DFT results

* wurtzite GaN in P63mc, no. 186, complex formed by the F interstitial and a P dopant on a N site, charge 0, spin 1/2, about Cs symmetry, nucleus: Ga with 3 N at 1.94 Å and 1 P at 2.25 Å, 2.25 Å from the atom with the most spin, mean of 2 alike: HSE06 (remark: this charge is never the stable one) ⁶⁹Ga quadrupole coupling constant 9.79 MHz, ηQ 0.14, site spin magnetisation (Voronoi-cell integration) 0.006 electrons, local p-channel spin population (PAW-sphere projection) 0.001 electrons, d-projected spin magnetization within the atom's PAW sphere 0.003 electrons